First-principles data

Q: What does optB86b-vdW give for the (110) surface of Mg2SeTe [I-42d] (13.1 Å thin film)?
A: The electron affinity (EA) is 3.56 eV.

Task: estimate the GGA-PBEsol result for the (001) surface of Ba2ScO4 [I4/mmm] (6.6 Å film).
Answer: surface energy per unit area 0.53 J m-2

Q: What does LDA give for Pb substituting for Sn in Pd2Sn [Pnma] (1 in 8)?
A: The DOS within ~0.4 eV of EF is 0.369 states/eV per atom.

Q: What does MACE-MPA-0 (machine-learned potential) give for a Fe substitutional on Ru (site 3 of 3) in MgY6Ru5 [C2/m] (1 out of 10)?
A: The ΔE_sub is 1.07 eV.

Q: What does LDA give for the (100) surface of Sc2CoAl4Ge2 [I4/mmm] (6.0 Å film)?
A: The work function Φ is 4.39 eV.

Task: estimate the LDA result for the (010) surface of CdZn3S3Se [Cm] (9.8 Å film).
Answer: calculated lowest direct bandgap 1.927 eV

Task: estimate the GGA-PBEsol result for Ru substituting for Fe (site 1 of 3) in FeGa [R-3m] (1 in 13) (remark: doubtful).
Answer: M_tot per cell 22.42 μ_B

Q: What does mBEEF give for a neutral Ca vacancy in CaCo2SiGe [I4mm] (25-atom cell, from the pure elements) (remark: doubtful: it includes the strain energy of another functional's geometry)?
A: The formation energy E_f is 3.46 eV.

Task: estimate the GGA-PBEsol result for HfTi5V2N4 [Pm].
Answer: ΔEf -1.33 eV/atom

Q: What does GGA-PBEsol give for a neutral native Y interstitial in Y3Au2Ga [P4/mmm] (24-atom host supercell)?
A: The DOS within ~0.4 eV of EF is 0.629 states/eV per atom.

Q: What does SevenNet-l3i5 (machine-learned potential) give for a neutral O interstitial in RuCuZn2 [C2/m] (36-atom cell, from the pure elements)?
A: The formation energy E_f is -0.65 eV.

Experiment gives SiO2 (amorphous) a mean surface energy of 0.259 J/m² (296 K, surface in air, HF solution calorimetry).
Q: What does LDA give for the (100) surface of stishovite (SiO2) [P42/mnm] (8.4 Å film) (remark: doubtful: it includes the strain energy of another functional's geometry)?
A: The surface energy per unit area is 1.66 J m-2.

Task: estimate the GGA-PBEsol result for the (110) surface of wolframite-type ScTaO4 [P2/c] (3.7 Å thin film).
Answer: ionization potential 6.91 eV

Q: What does r2SCAN+rVV10 give for Zr2Zn3 [Fdd2]?
A: The V/N is 17.5 Å³/atom.

Q: What does SOGGA give for NpNi2Ge2 [I4/mmm] (remark: not the ground state)?
A: The magnetic moment per atom is 0.73 Bohr magnetons per atom.

Q: What does r2SCAN+SOC give for a Mg substitutional on Zn (site 3 of 3) in CdHg4Zn3S8 [P3m1] (1 out of 9)?
A: The ΔE_sub is -1.50 eV.

Q: What does WC give for Hf4W2Al5Sn [P2/m] (two widely spaced dopants)?
A: The DOS within ~0.4 eV of EF is 0.630 states/eV per atom.

Q: What does HSE06 give for MnFe3PtPd [Pmm2]?
A: The DOS within ~0.2 eV of EF is 0.332 states/eV per atom, the spin polarisation near the Fermi level is -40.86 % and the largest on-site spin moment is 3.979 μ_B.

Q: What does r²SCAN give for the (10-11) surface of Cu6Zn [R-3] (12.7 Å thin film)?
A: The mean NN distance is 2.480 Å, the slab thickness between the outermost nuclei is 11.85 Å and the minimum distance between any two atoms is 2.406 Å.

Task: estimate the r²SCAN result for a thin (101)-oriented layer of W2Cr (film thickness ~12 Å, {310}-oriented with respect to the parent cubic axes, Mn in place of the outermost W) (remark: doubtful).
Answer: magnetic moment per atom 0.33 Bohr magnetons per atom

Q: What does PET-OMAD-S (machine-learned potential) give for Pd5AuAl6 [P2/m]?
A: The V/N is 14.4 Å³/atom.

Q: What does GGA-PBEsol give for a Ni substitutional on Co in B2 CoAl (1 out of 16)?
A: The DOS within ~0.4 eV of EF is 0.516 states/eV per atom.

Task: estimate the HSEsol+SOC result for the (001) surface of ScBiO3 [P21/c] (11.3 Å thin film).
Answer: calculated electronic band gap 3.85 eV

Task: estimate the HSE06 result for a Hf substitutional on vanadium in Nb2VMo [F-43m] (1 out of 8).
Answer: ΔE_sub 0.58 eV

Task: estimate the PBEsol+D3 result for a Bi substitutional on Si in monoclinic Cu2SiS3 (1 out of 6) (remark: doubtful: it includes the strain energy of another functional's geometry).
Answer: ΔE_sub 2.12 eV

Task: estimate the LDA result for the (11-20) surface of Cd2SSe [P3m1] (8.4 Å thin film).
Answer: electron affinity (EA) 4.49 eV

Q: What does HSE06+D3(BJ) give for In3Se2S [P3m1]?
A: The calculated largest spacing between adjacent energy levels near the Fermi level is 1.286 eV and the calculated HOMO-LUMO energy gap ΔEHL is 1.286 eV.

Q: What does RPA@PBEsol give for ZrV3N4 [Pm-3m] (remark: doubtful: it includes the strain energy of another functional's geometry)?
A: The energy of mixing ΔE_mix (reference states: ZrN and VN, both in space group Fm-3m) is 95.72 meV/atom.

Q: What does HSE06 give for the (010) surface of HfNbN2 [Pbcm] (10.5 Å film)?
A: The DOS within ~0.2 eV of EF is 0.235 states/eV per atom.

Q: What does GGA-PBEsol give for a Si substitutional on In in CuHg2InS4 [Pmn21] (1 out of 4)?
A: The ΔE_sub is 0.79 eV.

Q: What does HISS give for the (110) surface of Mo2RuCu [P4mm] (6.7 Å thin film)?
A: The DOS within ~0.2 eV of EF is 0.606 states/eV per atom.

Task: estimate the r²SCAN result for RhPdZnGa [F-43m].
Answer: DOS within ~0.2 eV of EF 0.445 states/eV per atom and average vF 5.371 10⁵ m/s